| Formula | Space group | Theory | Lowest ω_opt(Γ) (< 0 if imaginary) [cm⁻¹] |
|---|---|---|---|
| trigonal Ba3NbFe2S9 | #164 | PET-OMat-S (machine-learned potential) | -120.3 |
| monoclinic Ca2MoO5 | #5 | DFT-PBEsol | 156.0 |
| HfTa3Zr4 | Cmmm | MACE-MPA-0 (machine-learned potential) | -39.65 |
| orthorhombic Co6CdCu2Si3 | #65 | DFT-r2SCAN | 131.9 |